crystal	space group	method	Fermi-level density of states [per eV per atom]
monoclinic BiP	C2/m	r²SCAN+rVV10	0.13
orthorhombic Ni$_{4}$Ca$_{3}$Ge$_{4}$	Immm	r2SCAN	0.54
cubic AlPtSi	F$\bar{4}$3m	r2SCAN	0.30
hexagonal AlAuCuMg$_{3}$Y$_{3}$	P$\bar{6}$	r2SCAN	0.57